First-principles data

crystal; case; method; remark; result
surface reaction CH₂C(O)CHC(C)O(ads) + O(ads) → CH₂C(O)CC(C)O(ads) + OH(ads) on Mo(321); -; harmonic transition-state theory on optB88-vdW//rev-vdW-DF2; the same calculation in rev-vdW-DF2 missed its lab check on barriers; "200 °C forward rate constant per site at unit coverages, log10(k/s⁻¹) -3.7; 300 °C forward rate constant per site at unit coverages, log10(k/s⁻¹) -0.7; 400 °C forward rate constant per site at unit coverages, log10(k/s⁻¹) 1.4; log10 of the site-normalized backward rate constant in s⁻¹ at unit coverages, 300 °C 6.6"
the reaction Ti(CH3NCH2)* → Ti* + CH3NCH2* on Si-terminated C49-TiSi2(021) (axes a < c < b); -; harmonic transition-state theory on r2SCAN+rVV10//rev-vdW-DF2; "the same calculation in rev-vdW-DF2 missed its lab check on barriers; the surface itself rearranges"; "log10 of the forward rate constant in s⁻¹ at 200 °C -1.2; log10 of the forward rate constant in s⁻¹ at 300 °C 1.1; log10 of the forward rate constant in s⁻¹ at 400 °C 2.7; log10 of the site-normalized backward rate constant in s⁻¹ at unit coverages, 300 °C 5.4"
dissociation of adsorbed IrF₅ into adsorbed IrF₄ and F on Ir(111); -; harmonic transition-state theory on optB88-vdW//rev-vdW-DF2; "the same calculation in rev-vdW-DF2 missed its lab check on barriers; further bonds break past the saddle"; "log10 of the forward rate constant in s⁻¹ at 200 °C 8.4; log10 of the forward rate constant in s⁻¹ at 300 °C 9.2; log10 of the forward rate constant in s⁻¹ at 400 °C 9.8; log10 of the site-normalized backward rate constant in s⁻¹ at unit coverages, 300 °C 5.5"
fragmentation of surface-bound Al(N(CH₃)₂)3F into Al(N(CH₃)₂)2F and N(CH₃)₂ adsorbates on the aluminum-terminated (110) face of Al₃Ti; -; harmonic transition-state theory on r2SCAN+rVV10//rev-vdW-DF2; the same calculation in rev-vdW-DF2 missed its lab check on barriers; "log10 of the forward rate constant in s⁻¹ at 200 °C 8.8; log10 of the forward rate constant in s⁻¹ at 300 °C 9.6; log10 of the forward rate constant in s⁻¹ at 400 °C 10.2; log10 of the site-normalized backward rate constant in s⁻¹ at unit coverages, 300 °C 0.0"
CCHCHCC* dissociation into CCHCHC* and C* on Rh(211); -; harmonic transition-state theory on RPBE//rev-vdW-DF2; -; "log10 of the forward rate constant in s⁻¹ at 200 °C -1.1; log10 of the forward rate constant in s⁻¹ at 300 °C 1.4; log10 of the forward rate constant in s⁻¹ at 400 °C 3.2; log10 of the site-normalized backward rate constant in s⁻¹ at unit coverages, 300 °C -0.7"
dissociation of adsorbed AlH₃ into adsorbed AlH₂ and H on Cu(111); -; harmonic transition-state theory on RPBE//rev-vdW-DF2; -; "log10 of the forward rate constant in s⁻¹ at 200 °C 12.9; log10 of the forward rate constant in s⁻¹ at 300 °C 12.9; log10 of the forward rate constant in s⁻¹ at 400 °C 12.9; log10 of the site-normalized backward rate constant in s⁻¹ at unit coverages, 300 °C 12.0; log10 of the fraction of gas-phase collisions with the surface that lead to reaction at 300 °C 0.0"
TiN(100), N/Ti-terminated: C₂H₂* → 2 CH*; -; harmonic transition-state theory on RPBE//rev-vdW-DF2; -; "log10 of the forward rate constant in s⁻¹ at 200 °C -4.7; log10 of the forward rate constant in s⁻¹ at 300 °C -1.6; log10 of the forward rate constant in s⁻¹ at 400 °C 0.5; log10 of the site-normalized backward rate constant in s⁻¹ at unit coverages, 300 °C 8.4; log10 of the fraction of gas-phase collisions with the surface that lead to reaction at 300 °C -18.9"
the reaction AlHF2* → AlHF* + F* on W(110); -; harmonic transition-state theory on r2SCAN+rVV10//rev-vdW-DF2; the same calculation in rev-vdW-DF2 missed its lab check on barriers; "log10 of the forward rate constant in s⁻¹ at 200 °C 7.0; log10 of the forward rate constant in s⁻¹ at 300 °C 8.1; log10 of the forward rate constant in s⁻¹ at 400 °C 8.8; log10 of the site-normalized backward rate constant in s⁻¹ at unit coverages, 300 °C 10.3; log10 of the fraction of gas-phase collisions with the surface that lead to reaction at 300 °C 0.0"
the reaction SiCl* + H* → HCl* + Si* on Si-terminated CoSi2(111); -; harmonic transition-state theory on optB88-vdW//rev-vdW-DF2; the same calculation in rev-vdW-DF2 missed its lab check on barriers; "200 °C forward rate constant per site at unit coverages, log10(k/s⁻¹) -3.4; 300 °C forward rate constant per site at unit coverages, log10(k/s⁻¹) -0.3; 400 °C forward rate constant per site at unit coverages, log10(k/s⁻¹) 1.8; log10 of the site-normalized backward rate constant in s⁻¹ at unit coverages, 300 °C 8.9"
reaction W((CH3)3CN)2* → W(CH3C(CH2)(CH3)N)((CH3)3CN)* + H* on Si-terminated tetragonal WSi2(112); -; harmonic transition-state theory on RPBE//rev-vdW-DF2; -; "log10 of the forward rate constant in s⁻¹ at 200 °C -2.9; log10 of the forward rate constant in s⁻¹ at 300 °C -0.2; log10 of the forward rate constant in s⁻¹ at 400 °C 1.8; log10 of the site-normalized backward rate constant in s⁻¹ at unit coverages, 300 °C -7.0"
reaction Ru(C2H5)Cp(CO)2* + O* → Ru(cyclo[CCHCHCHCH])(C2H5)(CO)2* + OH* on Ru(0001) precovered with 7.5 O per nm²; A = 1.59 nm²; harmonic transition-state theory on r2SCAN+rVV10//rev-vdW-DF2; "the same calculation in rev-vdW-DF2 missed its lab check on clean surfaces' barriers; an adsorbed state may be short-lived; a lower minimum lies just before the saddle; may be too fast, as any rise to the separated fragments isn't counted"; "200 °C forward rate constant per site at unit coverages, log10(k/s⁻¹) 8.9; 300 °C forward rate constant per site at unit coverages, log10(k/s⁻¹) 9.6; 400 °C forward rate constant per site at unit coverages, log10(k/s⁻¹) 10.1"
dissociation of adsorbed CH₃C(C)CH₃ into adsorbed CH₃C(C)CH₂ and an adsorbed H atom on Al-terminated γ-TiAl(110); -; harmonic transition-state theory on r2SCAN+rVV10//rev-vdW-DF2; "the same calculation in rev-vdW-DF2 missed its lab check on barriers; the slab's lower magnetic state isn't used"; "log10 of the forward rate constant in s⁻¹ at 200 °C 1.4; log10 of the forward rate constant in s⁻¹ at 300 °C 3.4; log10 of the forward rate constant in s⁻¹ at 400 °C 4.9; log10 of the site-normalized backward rate constant in s⁻¹ at unit coverages, 300 °C 1.2"
reaction Sc(CH3NCH2)(N(CH3)2)2* → Sc(N(CH3)2)2* + CH3NCH2* on Al/Sc-terminated Al3Sc(111); -; harmonic transition-state theory on r2SCAN+rVV10//rev-vdW-DF2; the same calculation in rev-vdW-DF2 missed its lab check on barriers; "log10 of the forward rate constant in s⁻¹ at 200 °C 8.3; log10 of the forward rate constant in s⁻¹ at 300 °C 9.1; log10 of the forward rate constant in s⁻¹ at 400 °C 9.7; log10 of the site-normalized backward rate constant in s⁻¹ at unit coverages, 300 °C 7.2"
the reaction MoNF4* → MoNF3* + F* on Mo/N-terminated β-Mo2N(001); -; harmonic transition-state theory on r2SCAN+rVV10//rev-vdW-DF2; "the same calculation in rev-vdW-DF2 missed its lab check on barriers; the barrier may be too low, as DFT didn't follow the whole path"; "log10 of the forward rate constant in s⁻¹ at 200 °C 9.4; log10 of the forward rate constant in s⁻¹ at 300 °C 10.0; log10 of the forward rate constant in s⁻¹ at 400 °C 10.4; log10 of the site-normalized backward rate constant in s⁻¹ at unit coverages, 300 °C 4.7"
Al(C₂H₅)₂* + TaI₅* → Al(C₂H₅)₂I* + TaI₄* step on the (110) surface of Al₃Ta with Al termination; -; harmonic transition-state theory on RPBE//rev-vdW-DF2; "a lower minimum lies just before the saddle; further bonds break past the saddle"; "200 °C forward rate constant per site at unit coverages, log10(k/s⁻¹) 9.9; 300 °C forward rate constant per site at unit coverages, log10(k/s⁻¹) 10.2; 400 °C forward rate constant per site at unit coverages, log10(k/s⁻¹) 10.3"
the reaction MoCl2* + H* → MoCl* + HCl* on Mo/Si-terminated tetragonal MoSi2(110); -; harmonic transition-state theory on rev-vdW-DF2; this method missed its lab check on barriers; "200 °C forward rate constant per site at unit coverages, log10(k/s⁻¹) -5.6; 300 °C forward rate constant per site at unit coverages, log10(k/s⁻¹) -2.2; 400 °C forward rate constant per site at unit coverages, log10(k/s⁻¹) 0.1; log10 of the site-normalized backward rate constant in s⁻¹ at unit coverages, 300 °C 12.8"
Cl abstraction from SiClOC(CH₃)(CHC(CH₃)(O))* by the Ru/Si-terminated CsCl-type RuSi(110) surface to give SiOC(CH₃)(CHC(CH₃)(O))* and Cl*; -; harmonic transition-state theory on r2SCAN+rVV10//rev-vdW-DF2; the same calculation in rev-vdW-DF2 missed its lab check on barriers; "log10 of the forward rate constant in s⁻¹ at 200 °C 4.0; log10 of the forward rate constant in s⁻¹ at 300 °C 5.8; log10 of the forward rate constant in s⁻¹ at 400 °C 7.1; log10 of the site-normalized backward rate constant in s⁻¹ at unit coverages, 300 °C 10.6"
elementary step NH₃(ads) + F(ads) → NH₂(ads) + HF(ads) on the Si-terminated (101̄2) surface of NbSi₂; -; harmonic transition-state theory on rev-vdW-DF2; this method missed its lab check on barriers; "200 °C forward rate constant per site at unit coverages, log10(k/s⁻¹) 0.7; 300 °C forward rate constant per site at unit coverages, log10(k/s⁻¹) 2.7; 400 °C forward rate constant per site at unit coverages, log10(k/s⁻¹) 4.2; log10 of the site-normalized backward rate constant in s⁻¹ at unit coverages, 300 °C 6.9"
*Ta(CH₃)₂Cl₂ → *Ta(CH₃)Cl₂ + *CH₃ on the Si-terminated (101̄2) facet of TaSi₂; -; harmonic transition-state theory on RPBE//rev-vdW-DF2; "the surface itself rearranges; the saddle has no imaginary mode on a rigid slab; the saddle is mainly another motion than the bond's breaking"; "log10 of the forward rate constant in s⁻¹ at 200 °C 8.9; log10 of the forward rate constant in s⁻¹ at 300 °C 9.5; log10 of the forward rate constant in s⁻¹ at 400 °C 10.0; log10 of the site-normalized backward rate constant in s⁻¹ at unit coverages, 300 °C -1.9"
the reaction NiCp(NO)* → Ni(Cp)* + NO* on Ni(111); -; harmonic transition-state theory on r2SCAN+rVV10//rev-vdW-DF2; the same calculation in rev-vdW-DF2 missed its lab check on barriers; "log10 of the forward rate constant in s⁻¹ at 200 °C 8.1; log10 of the forward rate constant in s⁻¹ at 300 °C 9.1; log10 of the forward rate constant in s⁻¹ at 400 °C 9.7; log10 of the site-normalized backward rate constant in s⁻¹ at unit coverages, 300 °C 7.9; log10 of the fraction of gas-phase collisions with the surface that lead to reaction at 300 °C 0.0"
bimolecular surface step on Al/Ni-terminated NiAl(110) that takes Ni(tmeda)Cl₂* + AlCl₃* to Ni(tmeda)Cl* + AlCl₄*; tmeda: tetramethylethylenediamine; harmonic transition-state theory on rev-vdW-DF2; "this method missed its lab check on barriers; the path may rise further; a lower minimum lies just before the saddle; only an estimate, as no saddle converged; further bonds break past the saddle"; "200 °C forward rate constant per site at unit coverages, log10(k/s⁻¹) 7.8; 300 °C forward rate constant per site at unit coverages, log10(k/s⁻¹) 8.5; 400 °C forward rate constant per site at unit coverages, log10(k/s⁻¹) 9.0"
the reaction CCCC* → 2 C2* on Al/Ir-terminated IrAl(110); -; harmonic transition-state theory on optB88-vdW//rev-vdW-DF2; the same calculation in rev-vdW-DF2 missed its lab check on barriers; "log10 of the forward rate constant in s⁻¹ at 200 °C -0.9; log10 of the forward rate constant in s⁻¹ at 300 °C 1.5; log10 of the forward rate constant in s⁻¹ at 400 °C 3.2; log10 of the site-normalized backward rate constant in s⁻¹ at unit coverages, 300 °C -4.5"
surface reaction TaNBr₂(ads) + H(ads) → TaNBr(ads) + HBr(ads) on N-terminated ε-TaN(101̄1); -; harmonic transition-state theory on rev-vdW-DF2; "this method missed its lab check on barriers; only an estimate, as no saddle converged"; "200 °C forward rate constant per site at unit coverages, log10(k/s⁻¹) -13.5; 300 °C forward rate constant per site at unit coverages, log10(k/s⁻¹) -8.6; 400 °C forward rate constant per site at unit coverages, log10(k/s⁻¹) -5.2"